First-principles data

DFT (PBE) run on HfNb3O8 (space group Immm, #71) finished: unit cell dimension a = 6.121 angstrom, b-axis length = 6.864 angstrom, length of lattice vector c = 6.963 angstrom, crystal density = 6.643 g/cm3, average nearest-neighbor distance ⟨d_NN⟩ = 2.051 angstrom, smallest first-neighbour distance of oxygen = 2.022 angstrom
DFT (PBE) run on β-lead(II) fluoride, strained +1.5% in shear between [110] and [001] finished: lowest zone-center optical phonon frequency (negative if imaginary) = 90.41 1/cm, orientationally averaged electronic relative permittivity ε_r,∞ = 3.291, directionally averaged long-wavelength refractive index = 1.814; vs experimental value: unstrained PbF2 (cubic, Fm-3m): refractive index 1.7649 (single crystal, at 600 nm); unstrained PbF2 (fluorite, Fm-3m): electronic permittivity 2.9 (approximate value)
r2SCAN meta-GGA run on ZnCdGaSc3O8 (space group R3m, #160) finished: formation energy = -2.82 eV/atom
DFT (PBEsol) run on niobium disulphide, sheet, biaxial strain ε_∥ = -1.5% finished: work function φ = 5.32 eV
DFT (PBE) run on PbGeSi2O8 (space group Pm) finished: average Pb-site bond length (6 nearest neighbors) = 2.152 angstrom
MACE-MPA-0 (machine-learned potential) run on Pt2PdNiSi4 (space group Pm, #6), biaxially strained by +1.5% in the (001) plane finished: volume per atom = 14.6 Å3/atom
GW (G0W0 from PBE) run on YGaAl2N4 (space group P3m1, #156), uniaxial strain ε = -1% along [0001] finished: theoretical direct band gap = 3.537 eV
DFT (PBE) run on Zr3Si5C8 (space group P3m1, #156), uniaxial strain ε = +2% along [0001] (remark: without LO-TO splitting) finished: highest Γ-point phonon frequency = 826 1/cm
DFT (PBEsol) run on LiLaCdP2 (space group Pmmm, #47), under 2.5 GPa finished: volume per atom = 18.5 Å3/atom
DFT-LDA run on cubic cesium germanium trichloride (space group Pm-3m, #221) finished: formation energy = -1.56 eV/atom
DFT (PBEsol) run on ZrTaSe2Te2 (space group P2/m, #10) (remark: without LO-TO splitting) finished: highest Γ-point phonon frequency = 242 1/cm
DFT (PBEsol) run on Sr2TiRuO6 (space group P4/mmm), -2.4% biaxial strain in the (100) plane finished: density of states N(E) averaged over approximately E_F ± 0.2 eV = 0.350 states/eV per atom, highest spin magnetic moment among all atomic sites = 0.000 μ_B
DFT (PBEsol) run on Au3In2Sn (space group C2/m, #12) finished: volume per atom = 20.8 Å3/atom
DFT (PBE) run on potassium aluminum tetrafluoride (space group I-4m2, #119), strained +1.5% in shear between [100] and [001] finished: orientationally averaged electronic relative permittivity ε_r,∞ = 1.820
DFT (PBEsol) run on Mn2PCl (space group Cm) finished: highest spin magnetic moment among all atomic sites = 3.678 μ_B
rSCAN run on AgGaV2O6 (space group P4/mmm, #123) finished: density of states N(E) averaged over approximately E_F ± 0.2 eV = 0.313 states/eV per atom